According to PBEsol on r²SCAN+rVV10 geometries, anatase-type TiO2 with Sn occupying 7 of the Ti sites in 8 formula units (SG P-42m, 1 SQS cell, unstressed, ideal-anatase axes a ≤ b) (remark: not checked against measurements) has an average BEC of Sn along a of 4.24 e, an average Born effective charge of Sn along the b axis of 4.24 e, a mean tin Born dynamical charge along c of 4.24 e, an average BEC of Ti along a of 5.30 e, an average Born effective charge of Ti along the b axis of 5.30 e and a mean titanium Born dynamical charge along c of 4.65 e.

At the PBEsol on r²SCAN+rVV10 geometries level, perovskite CaTiO3 with 5 Sn for Ti in 8 formula units (one quasi-random cell, stress-free, space group P1, pseudocubic axes a ≤ b ≤ c) (remark: not checked against measurements) shows an average BEC of Sn along a of 4.32 e, an average Born effective charge of Sn along the b axis of 4.71 e, a mean tin Born dynamical charge along c of 4.36 e, an average BEC of O along a of -2.46 e, an average Born effective charge of O along the b axis of -2.49 e and a mean oxygen Born dynamical charge along c of -2.47 e.